Calculated properties

crystal; space group; theory; remark; formation energy [eV atom⁻¹]
Tl2SCl6; Fm-3m; PBEsol; -; -0.61
Sc4PAsBi2; No. 10; LDA; -; -1.17
PbGeS2; No. 166; MS2; doubtful: it includes the strain energy of another functional's geometry; -0.33
YPdZnGe2; No. 119; MACE-MPA-0 (machine-learned potential); -; -0.65
BaAuGe; No. 187; HSE06; doubtful: it includes the strain energy of another functional's geometry; -0.64
BeAg2SnTe4; I-42m; LAK; doubtful: it includes the strain energy of another functional's geometry; -0.19
RbAu2PTe4; I222; WC; -; -0.15
Sc2Cu3Ga; No. 166; PBEsol; -; -0.37
SrMgAg2Zn2; P-3m1; LDA; doubtful: it includes the strain energy of another functional's geometry; -0.22
Hf5Cu; P4/mmm; r²SCAN; -; -0.02
KAlSe2; I4/mcm; r²SCAN; -; -1.32
In2Ge2S7; No. 12; WC; doubtful: it includes the strain energy of another functional's geometry; -0.24
Na3AgO2; No. 72; r²SCAN; -; -1.16
KYS2; P-3m1; PET-OMAD-S+D3(BJ) (machine-learned potential); -; -2.04
HfZrW2Ge2; No. 107; MS0; doubtful: it includes the strain energy of another functional's geometry; -0.47
MgSnPAs; I212121; PBEsol; -; -0.28